Calculated properties

We ran r²SCAN+D3(BJ) on As at the S position (As(S)) (site 3 of 4) in a sheet of Sn3GeS4Se4 (1 in 12) and found that its WF is 6.28 eV.